Computed values

MnNi<sub>7</sub> [Im-3m] was studied in DFT (PBEsol), where its lowest q = 0 optical phonon frequency ν<sub>opt</sub> (minus sign if imaginary) equals -96.28 cm⁻¹. carbon disulphide (CS<sub>2</sub>) [Pnma] (0.5 GPa) was studied in PBEsol+D3(BJ), where its lowest q = 0 optical phonon frequency ν<sub>opt</sub> (minus sign if imaginary) equals 28.55 cm⁻¹. Within PET-MAD-S 1.6 (machine-learned potential), ordered Mg<sub>0.5</sub>Zn<sub>0.375</sub>Cd<sub>0.125</sub>Se [C2] is found to have a lowest q = 0 optical phonon frequency ν<sub>opt</sub> (minus sign if imaginary) of 48.87 cm⁻¹. Within SevenNet-l3i5 (machine-learned potential), NaGaAsH [P6<sub>3</sub>mc] is found to have a lowest q = 0 optical phonon frequency ν<sub>opt</sub> (minus sign if imaginary) of 36.16 cm⁻¹. Within EAM (force field), CoPd<sub>4</sub>Ni<sub>8</sub> [C2/m] is found to have a lowest q = 0 optical phonon frequency ν<sub>opt</sub> (minus sign if imaginary) of 62.35 cm⁻¹. Within PET-OMat-S (machine-learned potential), CaPdSi<sub>3</sub> [Cmmm] is found to have a lowest q = 0 optical phonon frequency ν<sub>opt</sub> (minus sign if imaginary) of -137.5 cm⁻¹. Within SevenNet-l3i5 (machine-learned potential), ordered Cs<sub>0.5</sub>Rb<sub>1.5</sub>Cd<sub>2</sub>OS<sub>2</sub> [P1] is found to have a lowest q = 0 optical phonon frequency ν<sub>opt</sub> (minus sign if imaginary) of 46.73 cm⁻¹. ordered In<sub>0.4</sub>Ga<sub>0.6</sub>As [Imm2] was studied in GFN1-xTB (tight binding), where its lowest q = 0 optical phonon frequency ν<sub>opt</sub> (minus sign if imaginary) equals 19.60 cm⁻¹. Hf<sub>2</sub>Ti<sub>2</sub>BiSb [I4mm] was studied in SevenNet-0 (machine-learned potential), where its lowest q = 0 optical phonon frequency ν<sub>opt</sub> (minus sign if imaginary) equals 51.30 cm⁻¹. Within DFT (r2SCAN), MnNiSn [P6<sub>3</sub>/mmc] is found to have a lowest q = 0 optical phonon frequency ν<sub>opt</sub> (minus sign if imaginary) of 82.89 cm⁻¹. Li<sub>2</sub>MgSiS<sub>2</sub>Te<sub>2</sub> [C2] was studied in DFT (r2SCAN), where its lowest q = 0 optical phonon frequency ν<sub>opt</sub> (minus sign if imaginary) equals 68.77 cm⁻¹. Ni<sub>3</sub>In<sub>2</sub>Sn<sub>3</sub> [R-3m] was studied in HISS, where its lowest q = 0 optical phonon frequency ν<sub>opt</sub> (minus sign if imaginary) equals -96.35 cm⁻¹. Within r2SCAN+D3(BJ), C2H7N3O2 [P-1] (at 4 GPa) is found to have a lowest q = 0 optical phonon frequency ν<sub>opt</sub> (minus sign if imaginary) of 92.60 cm⁻¹. Within MACE-MPA-0 (machine-learned potential), La<sub>2</sub>PdCuO<sub>6</sub> [R-3] is found to have a lowest q = 0 optical phonon frequency ν<sub>opt</sub> (minus sign if imaginary) of 54.60 cm⁻¹. CuPd<sub>5</sub>Cd<sub>2</sub> [I4/mmm] was studied in SevenNet-l3i5 (machine-learned potential), where its lowest q = 0 optical phonon frequency ν<sub>opt</sub> (minus sign if imaginary) equals 48.98 cm⁻¹. Ba<sub>2</sub>SrPbTe<sub>4</sub> [P2/m] was studied in DFT (PBEsol), where its lowest q = 0 optical phonon frequency ν<sub>opt</sub> (minus sign if imaginary) equals 35.90 cm⁻¹. Within MACE-MPA-0 (machine-learned potential), PdZn8 [I4/mmm] is found to have a lowest q = 0 optical phonon frequency ν<sub>opt</sub> (minus sign if imaginary) of 76.54 cm⁻¹. LuInH<sub>4</sub>F<sub>2</sub> [I4/mmm] was studied in SevenNet-l3i5 (machine-learned potential), where its lowest q = 0 optical phonon frequency ν<sub>opt</sub> (minus sign if imaginary) equals -116.0 cm⁻¹. NiAg [Pmma] was studied in EAM (force field), where its lowest q = 0 optical phonon frequency ν<sub>opt</sub> (minus sign if imaginary) equals 75.66 cm⁻¹. YSn2N3 [I4/mmm] was studied in PET-OMAD-S (machine-learned potential), where its lowest q = 0 optical phonon frequency ν<sub>opt</sub> (minus sign if imaginary) equals 77.68 cm⁻¹. Within MACE-MPA-0 (machine-learned potential), Ba<sub>4</sub>IrSe<sub>6</sub> [R-3c] is found to have a lowest q = 0 optical phonon frequency ν<sub>opt</sub> (minus sign if imaginary) of 23.19 cm⁻¹. Within PET-OMat-S (machine-learned potential), CoCu<sub>2</sub>In<sub>3</sub> [P-3m1] is found to have a lowest q = 0 optical phonon frequency ν<sub>opt</sub> (minus sign if imaginary) of 64.14 cm⁻¹. CdHgZnTe3 [P3m1] was studied in DFT (r2SCAN), where its lowest q = 0 optical phonon frequency ν<sub>opt</sub> (minus sign if imaginary) equals 22.10 cm⁻¹. Within PET-MAD-S 1.6 (machine-learned potential), Ca<sub>2</sub>Pd<sub>6</sub>B [Fm-3m] is found to have a lowest q = 0 optical phonon frequency ν<sub>opt</sub> (minus sign if imaginary) of 82.66 cm⁻¹.